Computed values

Compound; Symmetry; Case; Theory; Remark; Energy of substitution [eV]
NaBH4; P42/nmc; Al substituting for B, 1 in 8; MACE-MPA-0 (machine-learned potential); -; 1.68
NbTaTi₂N₄; I4/mmm; point defect S(N) (next to 1 Nb, 1 Ta and 4 Ti), sublattice concentration 1/20; DFT-PBEsol; doubtful; 2.39
Hf₂Si; I4/mcm; point defect Be(Si), sublattice concentration 1/8; rMS-RPBEl; -; 1.99
Ga2Se5; I4/m; Sn substituting for Ga, 1 in 8; OFR2; doubtful: it includes the strain energy of another functional's geometry; 1.45
Al₃Ru₂; I4/mmm; point defect Li(Al) (next to 6 Al and 8 Ru), sublattice concentration 1/15; AM05; doubtful: it includes the strain energy of another functional's geometry; 2.36
anti-Ruddlesden–Popper Bi₂Ca₄O; -; point defect Ge(Bi), sublattice concentration 1/10; PET-OMat-S (machine-learned potential); -; 0.98
A15 SnTa₃; -; point defect La(Ta), sublattice concentration 1/24; optB88-vdW; doubtful: it includes the strain energy of another functional's geometry; 2.08
CuRu₃Ti₄; Pmmm; point defect Hf(Ti) (next to 4 Cu and 4 Ru), sublattice concentration 1/16; hybrid DFT (HSE06); -; 0.17
LiNbO2; P63/mmc; Re substituting for Li, 1 in 8; PET-OMat-S (machine-learned potential); -; 8.30
SnSr₂O₄; P4₂/ncm; point defect Ta(Sn), sublattice concentration 1/4; DFT (r2SCAN); -; -2.53
Ba2IrO4; I4/mmm; Rb substituting for Ba, 1 in 10; DFT (r2SCAN); -; 3.11
Al₂Bi₂BaO₇; R32; point defect As(Bi), sublattice concentration 1/8; hybrid DFT (HSE06); -; -0.96
Al₆PtRh₅; C2/m; point defect Zn(Al) (next to 6 Al, 1 Pt and 7 Rh), sublattice concentration 1/18; DFT (r2SCAN); -; 0.85
3R-InCuO₂; -; point defect Be(In), sublattice concentration 1/7; SCAN+rVV10; doubtful: it includes the strain energy of another functional's geometry; -0.16
GeSe2; I-42d; Co substituting for Ge, 1 in 10; r²SCAN+rVV10; -; 1.39
Sn₂Li₂Se₃; P1̄; point defect Ga(Sn), sublattice concentration 1/10; hybrid DFT (HSE06); doubtful: it includes the strain energy of another functional's geometry; 0.70
AuLiP₂; C2/m; point defect Zn(Au), sublattice concentration 1/12; r²SCAN+SOC; doubtful: it includes the strain energy of another functional's geometry; 0.71
CaAl2O4; P21/m; Pb substituting for Al (site 1 of 2), 1 in 8; DFT-PBEsol; -; 7.77
MoP; P3m1; point defect In(Mo), sublattice concentration 1/18; DFT-PBEsol; -; 4.36
Ru₃GdB₂; P6/mmm; point defect Al(B), sublattice concentration 1/12; MACE-MPA-0 (machine-learned potential); -; 1.02
hR6-CaSi₂; -; point defect Na(Ca), sublattice concentration 1/8; optB88-vdW; doubtful: it includes the strain energy of another functional's geometry; 1.24
Ti₄La₃CaO₁₂; Pm; point defect F(O) (site 7 of 8), sublattice concentration 1/24; AM05; doubtful: it includes the strain energy of another functional's geometry; 1.07
V₂WNbO₈; Cm; point defect Cl(O) (site 4 of 8), sublattice concentration 1/24; r²SCAN+rVV10; doubtful: it includes the strain energy of another functional's geometry; 3.52
Mo₃TaS₄Se₄; -; point defect Te(S) (site 2 of 4) in a sheet, sublattice concentration 1/12; DFT (r2SCAN); -; 1.17
Sn₂Ba₃O₇; Cmmm; point defect Cl(O) (site 4 of 4), sublattice concentration 1/14; r²SCAN+D3(BJ); -; 1.10
Ruddlesden-Popper ZrBa₂O₄; I4/mmm; point defect Sr(Zr), sublattice concentration 1/5; r²SCAN+rVV10; -; 8.56
Zn₂Au₂Sr; Cmme; point defect Ag(Zn) (4-fold site), sublattice concentration 1/12; WC; doubtful: it includes the strain energy of another functional's geometry; 0.29
ScVO4; C2/c; Bi substituting for V, 1 in 4; DFT (LDA); doubtful: it includes the strain energy of another functional's geometry; 7.15
AuPd₉Co₂; P4/mmm; point defect Fe(Co), sublattice concentration 1/8; DFT-PBEsol; -; -0.59
PtPdAl; Pnma; Hg substituting for Al, 1 in 8; DFT-PBEsol; -; 2.57
Sn₃HfO₈; P2; point defect F(O) (site 4 of 4), sublattice concentration 1/16; hybrid DFT (HSE06); -; 1.06
Hf3VZn8; Cm; Al substituting for Zn (site 2 of 4), 1 in 24; hybrid DFT (HSE06); -; -0.39